{"compound": "Hg2SO4 (mercurous sulfate)", "space_group": "P2/c, no. 13", "system": "-1.2% biaxial strain parallel to (001)", "method": "r2SCAN+D3(BJ)", "longest Hg bond length in the first coordination shell [Å]": 2.200, "(001) out-of-plane strain [%]": 1.549}